| formula | space group | system | functional | remark | result |
|---|---|---|---|---|---|
| HfZrO4 | Pc | La on Hf's site next to a vacancy of O, polar orthorhombic phase, Hf and Zr in alternate (001) planes, charge -2, spin 1/2, on the O site with 2 Hf and 1 Zr at a mean 2.11 Å, about C1 symmetry, nucleus: Zr with 6 O at 2.05 to 2.38 Å, 5.06 Å from the atom with the most spin | DD-PBE0 on HSE06 geometries | hardly checked against measurements for such a metal; much of the isotropic part may be the PAW potential's error; the isotropic part is numerically unsure by about 3 MHz; the orbital term is left out, and may be large; the isotropic part lacks core polarization | ⁹¹Zr Fermi contact term A$_{iso}$ 19.1 MHz |
| hydroxylated α-Al2O3(0001), with 15.3 bridging OH per nm² | - | reaction O-H* + SbCl3 → O-SbCl2* + HCl (first ligand exchange), 1.37 nm² cell | RPBE//r²SCAN+rVV10 | not checked against measurements | E$_{ads}$ before reaction (negative = bound) -0.06 eV; net reaction energy including product desorption, from separated reactants to separated products 0.61 eV; energy change from the separated reactants to the separated products, at the energetically preferred site found 0.43 eV; product-complex energy relative to the separated reactants (products adsorbed, not yet desorbed) 0.52 eV; product desorption energy 0.09 eV |
| Ge(111) with a single hydrogen atom chemisorbed on each first-layer germanium atom | - | etch step (*Ge)3Ge(OH) + H2O(g) → (*Ge)2Ge(OH)2 + *GeH (H2O breaking the Ge-Ge back bond), A$_{cell}$ = 1.25 nm² | r²SCAN+rVV10 | its k-points omit Γ, so the gap may be too wide | E$_{HOMO}$ (slab, before reaction, vs. vacuum) -4.75 eV; slab LUMO energy vs. vacuum before the reaction step -3.27 eV |
| low quartz (silica) | - | $\mathrm{Ge_{Si}}$-$\mathrm{Al_{Si}}$ pair, net magnetization 2 μB (q = +1), 1 μB (q = 0), metastable geometry for q = +1 | HISS | the pair isn't bound at some charges; such values missed their lab check | effective phonon frequency ħΩ for charge state +1 in the +1/0 configuration coordinate diagram 38 meV; E(q = 0, R$_{eq}$ of q = +1) − E(q = 0, R$_{eq}$ of q = 0) 1.60 eV; Huang–Rhys factor in charge state 0, starting from the geometry of charge state +1 29; effective phonon frequency ħΩ for charge state 0 in the +1/0 configuration coordinate diagram 47 meV |
| cubic titanium nitride (TiN) | Fm$\bar{3}$m | vacancy-mediated migration of cadmium, substituting for N, as a complex with a vacant N site | r2SCAN | - | Bader charge on Cd in the most stable configuration -0.74 e; magnetic moment of Cd in the lowest-energy state 0 μB; relaxation volume in the lowest-energy state 17.3 Å^3; shortest Cd–Ti interatomic distance in the most stable configuration 2.36 angstrom; shortest Cd–N interatomic distance in the most stable configuration 2.93 angstrom |
| amorphous In-Ga-Zn oxide (In:Ga:Zn = 4:1:1) | - | O atom (bonded to 2 In and 1 Ga; 2.47 Å from the defect) at interstitial H (charge +1; as a hydroxyl; nearest metals In at 2.6 Å, In at 2.7 Å, In at 2.7 Å, In at 3.0 Å and In at 3.1 Å) | r2SCAN | not checked against measurements; a learned potential made the glass; without the cell's charged background, about 0.2 eV higher per unit of positive charge; with the core hole its sign may differ | initial-state O 1s core-level binding energy shift relative to the O average in the defect-free film 0.06 eV; initial-state O 1s core-level binding energy shift relative to the same atom in the defect-free structure 0.09 eV |
| reaction Ti(cyclo[CCHCHCHCH])* → Ti* + cyclo[CCHCHCHCH]* on Si/Ti-terminated C54-TiSi2(131) (axes a < b < c) | - | - | r²SCAN+rVV10//rev-vdW-DF2 | this method puts whole depositions too far uphill | Δ$_r$E for separately adsorbed species 0.49 eV |
| amorphous In-Ga-O with In:Ga = 1:1 | - | O atom (bonded to 2 In and 1 Ga at 1.90 to 2.05 Å), non-defective cell, melt-quench realization 7 | HSE06 on r²SCAN geometries | such values missed their lab check; a learned potential made the glass | ¹⁷O quadrupolar coupling constant C_Q 2.20 MHz |
| ZrN | Fm-3m | in compression along [111], other stresses relaxed | r2SCAN | - | ε$_{trans}$ (⊥ load, ⊥ [1$\bar{1}$0]) at ε$_{axial}$ = −12% 3.9 %; ε$_{trans}$ (⊥ load, ⊥ [1$\bar{1}$0]) at ε$_{axial}$ = −14% 4.7 %; ε$_{trans}$ (⊥ load, ⊥ [1$\bar{1}$0]) at ε$_{axial}$ = −16% 5.6 %; ε$_{trans}$ (⊥ load, ⊥ [1$\bar{1}$0]) at ε$_{axial}$ = −18% 6.5 %; ε$_{trans}$ (⊥ load, ⊥ [1$\bar{1}$0]) at ε$_{axial}$ = −20% 7.7 %; ε$_{trans}$ (⊥ load, ⊥ [1$\bar{1}$0]) at ε$_{axial}$ = −22% 8.9 % |
| amorphous In-Ga oxide (In:Ga = 3:1) | - | O atom (bonded to 4 In; 3.14 Å from the defect) at an O vacancy holding two H (charge +2; as one H on metal and a hydroxyl; the missing O was bonded to 4 In; nearest metals In at 2.2 Å, In at 2.2 Å, In at 2.2 Å, In at 2.7 Å and In at 3.8 Å) | HSE06 on r²SCAN geometries | such values missed their lab check; a learned potential made the glass; the sign means little, as η is near 1 | ¹⁷O quadrupolar coupling constant C_Q 1.88 MHz |
| monoclinic hafnium oxide | P2$_1$/c | $\mathrm{H_{i}}$-$\mathrm{Ca_{Hf}}$ pair, net magnetization 1 μB (q = -2), 0 μB (q = -3), metastable geometry for q = -2 | r2SCAN | one charge is never the lowest (negative U); the pair isn't bound at some charges | mass-weighted displacement ΔQ between charge states -2 and -3 4.20 amu^½ Å; maximum atomic displacement between charge states -2 and -3 0.53 angstrom |
| β-Si$_3$N$_4$(0001) covered with NH$_2$ (6.0 nm⁻²) and NH (6.0 nm⁻²) | - | band of the skeletal bend at C bonded to three C and Ru (2 modes per cell) at the reacting site after the step Ru(dmbd)(CO)3 → Ru(dmbd)(CO)2* + CO (dmbd = 2,3-dimethylbutadiene), 1.5 nm² per periodic cell | rev-vdW-DF2 | not checked against measurements; the product may have lower forms | IR intensity per cell with the field normal to the surface 0.2 km/mol |